Simulation summary

LaZn13 (space group Fm-3c, No. 226)
functional: r²SCAN
average volume per atom: 15.6 Å³/atom

La6CuSe5 (space group C2/m, No. 12)
functional: r2SCAN+rVV10
average volume per atom: 28.1 Å³/atom

BaRhAsF (space group P4/nmm, No. 129)
functional: r²SCAN
average volume per atom: 20.7 Å³/atom

LaMnCoP2 (space group I-4m2, No. 119)
functional: r²SCAN
average volume per atom: 16.9 Å³/atom

Zr3Ir2Zn3 (space group P-62m, No. 189)
functional: r²SCAN
average volume per atom: 18.2 Å³/atom

La2Pt6Si (space group C2/m, No. 12)
functional: r²SCAN
average volume per atom: 18.8 Å³/atom

argentic nitrate (space group P21/c, No. 14)
functional: r2SCAN+rVV10
average volume per atom: 12.1 Å³/atom

Hf3Ru4Ga (space group R-3m, No. 166)
functional: r²SCAN
average volume per atom: 16.0 Å³/atom

BaCa2Mg2Ga2 (space group R-3m, No. 166)
functional: r²SCAN
average volume per atom: 30.0 Å³/atom

V2Co3Rh3 (space group Pmmm, No. 47)
functional: r²SCAN
average volume per atom: 12.5 Å³/atom

Y2ScIr4Ga3 (space group P-4m2, No. 115)
functional: r²SCAN
average volume per atom: 18.6 Å³/atom

LiIn5I6 (space group C2/m, No. 12)
functional: r2SCAN+rVV10
average volume per atom: 36.2 Å³/atom

V5GeB2 (space group I4/mcm)
functional: r²SCAN
average volume per atom: 11.3 Å³/atom

Ag4InAl2 (space group P3m1, No. 156)
functional: r²SCAN
average volume per atom: 17.7 Å³/atom

CaY5In3 (space group P63/mcm, No. 193)
functional: r²SCAN
average volume per atom: 28.6 Å³/atom

BaAl4Te7 (space group Pc, No. 7)
functional: r2SCAN+rVV10
average volume per atom: 33.6 Å³/atom